DFT results

According to HSE06, BaSrCaAg3O6 (No. 8) (remark: doubtful: the cell and its end members may not have kept one structure) has an alloy formation enthalpy from the C2/m parent compounds BaSr2Ag3O6 and BaCa2Ag3O6 of 0.820 meV/atom.